{"formula": "strontium gold oxide (SrAuO2)", "sg": "R-3m", "xc": "r2SCAN+rVV10", "electronic DOS in a window of about ±0.2 eV centered on the Fermi energy [states/eV per atom]": 1.534, "average band velocity magnitude at EF [10⁵ m/s]": 1.355}
{"formula": "indium bismuth sulfide (InBiS2)", "sg": "R-3m", "case": "+2.4% biaxial strain in the (0001) plane", "xc": "optPBE-vdW", "electronic DOS in a window of about ±0.2 eV centered on the Fermi energy [states/eV per atom]": 0.165, "average band velocity magnitude at EF [10⁵ m/s]": 9.884, "strain energy per atom [meV/atom]": 9.103, "⟨σ∥⟩ (tension positive) [GPa]": 2.257}
{"formula": "intermetallic TiNi2Zn3", "sg": "P4/mmm", "xc": "HISS", "electronic DOS in a window of about ±0.2 eV centered on the Fermi energy [states/eV per atom]": 0.446}
{"formula": "intermetallic FeRhIr4", "sg": "Amm2", "xc": "DFT (LDA)", "electronic DOS in a window of about ±0.2 eV centered on the Fermi energy [states/eV per atom]": 1.171, "spin polarisation of the electronic states near the Fermi level [%]": 19.44, "maximum spin magnetic moment on a single atom [Bohr magnetons]": 2.255}
{"formula": "intermetallic MoPt3", "sg": "I4/mmm", "xc": "DFT-PBEsol", "electronic DOS in a window of about ±0.2 eV centered on the Fermi energy [states/eV per atom]": 0.780, "average band velocity magnitude at EF [10⁵ m/s]": 4.208}
{"formula": "intermetallic YPd2Al", "sg": "P63/mmc", "case": "+2% biaxial strain in the (0001) plane, other dimensions held", "xc": "r2SCAN-L", "electronic DOS in a window of about ±0.2 eV centered on the Fermi energy [states/eV per atom]": 0.583, "strain energy per atom [meV/atom]": 11.05, "⟨σ∥⟩ (tension positive) [GPa]": 4.708}
{"formula": "Si2C3", "sg": "Imm2", "xc": "DFT-HSE06", "electronic DOS in a window of about ±0.2 eV centered on the Fermi energy [states/eV per atom]": 0.082}
{"formula": "intermetallic NbNiMo4", "sg": "Cmmm", "xc": "WC", "electronic DOS in a window of about ±0.2 eV centered on the Fermi energy [states/eV per atom]": 1.168}
{"formula": "yttrium ruthenium platinum silicide (Y2RuPt3Si4)", "sg": "P-4m2", "xc": "DFT-PBEsol", "electronic DOS in a window of about ±0.2 eV centered on the Fermi energy [states/eV per atom]": 0.320, "modulus of rigidity (Hill average) [GPa]": 75.43, "E_Hill [GPa]": 198.1, "C11 [GPa]": 273.2, "C12 [GPa]": 120.2, "C13 [GPa]": 135.4}
{"formula": "Au5In2Sn2", "sg": "P-3m1", "xc": "DFT (LDA)", "remark": "doubtful: it relaxed to a cell whose proportions differ from the given one's by over 8%", "electronic DOS in a window of about ±0.2 eV centered on the Fermi energy [states/eV per atom]": 0.301}
{"formula": "cubic NbBaO3", "case": "at 6 GPa", "xc": "SCAN", "electronic DOS in a window of about ±0.2 eV centered on the Fermi energy [states/eV per atom]": 0.246}
{"formula": "titanium tungsten nitride (TiWN2)", "sg": "P3m1", "xc": "LAK", "electronic DOS in a window of about ±0.2 eV centered on the Fermi energy [states/eV per atom]": 0.574}